MnRu4Si3 in P4/mmm; DFT (PBE); formation energy -0.5 eV per atom
KFeF4 (potassium tetrafluoroferrate(III)) in Pm; DFT (PBE); formation energy -2.4 eV per atom
La3Re2O10 in C2/m; r2SCAN meta-GGA; formation energy -2.9 eV per atom
PH4Br (phosphonium bromide) in P4/nmm; r²SCAN+D4; formation energy -0.2 eV per atom [observed: formation enthalpy -30.5 kcal/mol (relative to white phosphorus)]
LiHg in Fm-3m; r2SCAN meta-GGA; formation energy -0.2 eV per atom [observed: LiHg (Pm-3m): formation enthalpy -88 kJ/mol]
NbAl7 in P4/mmm; r2SCAN meta-GGA; formation energy -0.1 eV per atom
Na2MgGeS4 in Pc; r²SCAN+rVV10; formation energy -1.1 eV per atom
AgCuCoF6 in Pc; r²SCAN+U; formation energy -1.8 eV per atom
CuNi2O4 in Fd-3m; r2SCAN meta-GGA; formation energy -1.0 eV per atom
AgMnF4 in P21/c; r2SCAN meta-GGA; formation energy -2.3 eV per atom
CdNiTeO6 in P-31c; r²SCAN+U; formation energy -1.1 eV per atom
CeNi2Si2 in I4/mmm; r2SCAN meta-GGA; formation energy -0.8 eV per atom
Nb2Ni2RuSi4 in Cmce; DFT (PBE); formation energy -0.6 eV per atom
Rb5TlO4 in Pmmn; r2SCAN meta-GGA; formation energy -1.2 eV per atom
elpasolite Cs2KYF6; DFT (PBE); formation energy -3.3 eV per atom
KAlS2 in P212121; HSEsol; formation energy -1.4 eV per atom
Na2Mn3O7 in P-1; r²SCAN+rVV10; formation energy -2.1 eV per atom
hexagonal Na3P in P63/mmc; LAK; formation energy -0.5 eV per atom [observed: formation enthalpy -32 kcal/mol (Na3As type)]
Zn2PdO3 in P2/m; DFT (PBE); formation energy -1.0 eV per atom
ordered GeTe0.25Se0.75 in Pm; r²SCAN+rVV10; formation energy -0.2 eV per atom
Na5AuSb2 in R-3m; r²SCAN+rVV10; formation energy -0.5 eV per atom
TiSI in Pmmn; r²SCAN+rVV10; formation energy -1.3 eV per atom
CsTl4F5 in P4/n; DFT (PBE); formation energy -1.9 eV per atom
Ti4SnB4S in R3m; r2SCAN meta-GGA; formation energy -1.0 eV per atom
FeAsSe in Pmn21; r2SCAN meta-GGA; formation energy -0.2 eV per atom
CsGaH4 in F-43m; r2SCAN meta-GGA; formation energy -0.3 eV per atom
YTiSi in Pnma; DFT (PBE); formation energy -0.6 eV per atom
RbCuMoS4 in I-4; r²SCAN+rVV10; formation energy -0.9 eV per atom
LiMn4CrO8 in Cm; r²SCAN+U; formation energy -2.1 eV per atom
TlGaSe2 (thallium gallium selenide) in I-4m2; HSEsol; formation energy -0.6 eV per atom
Mn3SbO6 in P1; r²SCAN+U; formation energy -1.9 eV per atom
CoMoBr3Cl2 in P-1; r²SCAN+rVV10; formation energy -0.8 eV per atom